Simulation summary

crystal  symmetry  system  method  remark  electron band mass [m_e]
MgO  Pm-3m  -  HSE06  -  0.30
C10HgMn2O10  P-1  under 4.5 GPa pressure  r2SCAN  doubtful  2.39
LaFCl2  R3m  under 8 GPa pressure  rev-vdW-DF2  doubtful: two programs disagree under rev-vdW-DF2  0.91
Bi2AgS3Cl  P21/m  ε_biax = +2% in the (001) plane  rSCAN  -  0.31
Ge2H4O2SSe  Pc  -  GAM  -  0.72
C6H12Se2  P-1  -  LDA  -  2.62
Se3Te2  Cc  biaxially strained by +3.6% in the (001) plane, cell otherwise fixed  r²SCAN+D3(BJ)  -  0.48
C26H26S2  P-1  under 2 GPa pressure  LDA  -  2.48